Simulation summary

| crystal | space group | theory | result |
|---|---|---|---|
| PtTa3 | No. 223 | DFT (r2SCAN) | cell volume per atom 17 Å3/atom |
| AlPt2CaGe | No. 129 | DFT-PBEsol | E_form -0.9 eV per atom |